Calculated properties

Ge2SbAsS5 (P3m1, #156) was studied in LDA, where its hole mass (harmonic mean over directions) equals 1.272 m_e.
Within GGA-PBE, Bi2ScAlO6 (P4/mmm) (at 16 GPa) (remark: doubtful) is found to have a hole mass (harmonic mean over directions) of 1.327 m_e.
3C-SiC (F-43m, #216) was studied in LDA (VWN), where its hole mass (harmonic mean over directions) equals 0.499 m_e. Experiment gives it a hole mass of 0.45 m_e (3C).
Within GGA-PBEsol, SiGe5N8 (Pm, #6) ((001) in-plane biaxial strain of +3%) is found to have a hole mass (harmonic mean over directions) of 1.354 m_e.
Within GLLB-SC, MgPbHfTiO6 (Amm2, #38) (at p = 6 GPa) is found to have a hole mass (harmonic mean over directions) of 0.775 m_e.
Within r²SCAN+D3(BJ), SnO2 (Fd-3m, #227) (remark: doubtful) is found to have a hole mass (harmonic mean over directions) of 3.187 m_e.
Ga2AlN3 (P63mc) (+3.38% shear strain between [0001] and [11-20]) was studied in r²SCAN, where its hole mass (harmonic mean over directions) equals 0.571 m_e, its energy relative to the unstrained cell equals 4.060 meV/atom and its shear stress equals 3.395 GPa.
LaBi2FeO6 (R3, #146) was studied in r²SCAN (remark: doubtful), where its hole mass (harmonic mean over directions) equals 2.024 m_e.
Within PBE+D4, AuCu2I3 (P3m1, #156) (uniaxial strain ∥ [11-20]: +1.2%) is found to have a hole mass (harmonic mean over directions) of 0.320 m_e, an energy relative to the unstrained cell of 0.352 meV/atom and a uniaxial stress, positive in tension of 0.333 GPa.
Within GLLB-SC, In2ClI (Amm2, #38) is found to have a hole mass (harmonic mean over directions) of 0.334 m_e.
Sc2AsPO8 (I-4m2, #119) ((001) in-plane biaxial strain of -1.5%) was studied in mBJ, where its hole mass (harmonic mean over directions) equals 3.402 m_e.
Within GGA-PBE, Ag2CO3 (C2/m, #12) (in the Na2CO3 lattice) is found to have a hole mass (harmonic mean over directions) of 1.732 m_e.
Within LDA, InAlO3 (R32, #155) (remark: doubtful) is found to have a hole mass (harmonic mean over directions) of 1.716 m_e.
Within GGA-PBE, InYO3 (P3m1, #156) (remark: doubtful) is found to have a hole mass (harmonic mean over directions) of 0.921 m_e.
Within RPBE, InAsAlN3 (P2_1, #4) is found to have a hole mass (harmonic mean over directions) of 1.677 m_e.
Within GGA-PBE, Pb2ZrHfO6 (P4/mmm, #123) (remark: doubtful) is found to have a hole mass (harmonic mean over directions) of 0.481 m_e.
Within LDA, Ba2InSbSe5 (Cmc2_1, #36) ((001) in-plane biaxial strain of +3%) is found to have a hole mass (harmonic mean over directions) of 0.553 m_e, an energy relative to the unstrained cell of 9.683 meV/atom and a mean in-plane stress, positive in tension of 1.810 GPa.
Within GGA-PBEsol, Rb2Se3 (Cmc21) is found to have a hole mass (harmonic mean over directions) of 1.335 m_e.
Within PBE+D3, Na2LiS3 (Amm2, #38) is found to have a hole mass (harmonic mean over directions) of 0.930 m_e.
HfZr3O8 (Pmm2, #25) was studied in r²SCAN (remark: doubtful), where its hole mass (harmonic mean over directions) equals 1.598 m_e.
Within GGA-PBEsol, MgCdZn2O4 (P3m1) (-0.75% biaxial strain in the (0001) plane) is found to have a hole mass (harmonic mean over directions) of 0.467 m_e, an energy relative to the unstrained cell of 0.873 meV/atom and a mean in-plane stress, positive in tension of -1.291 GPa.
Within GGA-PBEsol, double perovskite Cs2AgAsCl6 (Fm-3m) is found to have a hole mass (harmonic mean over directions) of 0.440 m_e.
ScAl3N4 (P-43m, #215) was studied in r²SCAN, where its hole mass (harmonic mean over directions) equals 2.012 m_e.
Within mBJ, Sr2AlNbO6 (P4/mmm, #123) (remark: doubtful) is found to have a hole mass (harmonic mean over directions) of 1.458 m_e.
WMoSe2Te2 (P3m1, #156) (sheared by +4.5% between the [11-20] and [0001] axes) was studied in optB88-vdW, where its hole mass (harmonic mean over directions) equals 1.100 m_e, its energy relative to the unstrained cell equals 1.877 meV/atom and its shear stress equals 0.517 GPa.
ScPb2SbO6 (P4/mmm, #123) ((100) in-plane biaxial strain of +1.2%) was studied in r²SCAN+rVV10, where its hole mass (harmonic mean over directions) equals 0.627 m_e, its energy relative to the unstrained cell equals 3.602 meV/atom and its mean in-plane stress, positive in tension equals 3.548 GPa.
rock-salt MgO (at p = 1.5 GPa) was studied in TPSS, where its hole mass (harmonic mean over directions) equals 0.876 m_e.
Within GGA-PBEsol, Pb2InNbO6 (Amm2, #38) is found to have a hole mass (harmonic mean over directions) of 0.693 m_e.
Within GGA-PBE, PbSnCl4 (R-3m, #166) is found to have a hole mass (harmonic mean over directions) of 1.642 m_e.
Within r²SCAN, HfZrO4 (I4_1/a, #88) ((001) in-plane biaxial strain of +2%) (remark: doubtful) is found to have a hole mass (harmonic mean over directions) of 1.409 m_e.
α-Ga2O3 ((0001) in-plane biaxial strain of -0.8%) was studied in GGA-PBEsol, where its hole mass (harmonic mean over directions) equals 1.311 m_e, its energy relative to the unstrained cell equals 1.923 meV/atom and its mean in-plane stress, positive in tension equals -3.712 GPa.
Cs2CaH2Cl2 (P4/mmm, #123) was studied in r²SCAN+D3(BJ) (remark: doubtful), where its hole mass (harmonic mean over directions) equals 3.586 m_e.